DFT results

DFT (r2SCAN) gives amorphous CuZr (atomic ratio Cu:Zr = 58.6:41.4) (remark: a learned potential made the glass; this method failed its lab check) a total thermal conductivity (300 K) of 4.98 W/(m K), an electronic contribution to the thermal conductivity at 300 K of 4.30 W/(m K) and a κ_lat at T = 300 K of 0.68 W/(m K).
DFT (r2SCAN) predicts that amorphous Ta3P (remark: a learned potential made the glass; this method failed its lab check) has a total thermal conductivity (300 K) of 4.41 W/(m K), an electronic contribution to the thermal conductivity at 300 K of 3.94 W/(m K) and a κ_lat at T = 300 K of 0.47 W/(m K).
DFT (r2SCAN) gives amorphous WNb (atomic ratio W:Nb = 64:36) (remark: a learned potential made the glass; some cells are partly ordered; this method failed its lab check) a total thermal conductivity (300 K) of 6.61 W/(m K), an electronic contribution to the thermal conductivity at 300 K of 6.02 W/(m K) and a κ_lat at T = 300 K of 0.60 W/(m K).
DFT (r2SCAN) gives amorphous W50Ir40Au10 (remark: a learned potential made the glass; some cells are partly ordered; this method failed its lab check) a total thermal conductivity (300 K) of 5.11 W/(m K), an electronic contribution to the thermal conductivity at 300 K of 4.53 W/(m K) and a κ_lat at T = 300 K of 0.58 W/(m K).